Simulation summary

VMnFeGa (space group P42/mmc) by PBEsol+DMFT → theoretical electronic band gap 0.0 eV